First-principles data

According to r2SCAN meta-GGA, the Si_Al–O_Ni pair with O off-center in nickel monoaluminide (space group Pm-3m) (CsCl type structure, 108-site supercell, 3.29 Å apart, on lattice sites 2.48 Å apart, sharing no host neighbours, O beside 4 Al and 1 Ni) has a d<sub>min</sub>(O-Al) of 1.96 Å and a distance of the oxygen atom from its nominal lattice position of 1.16 Å.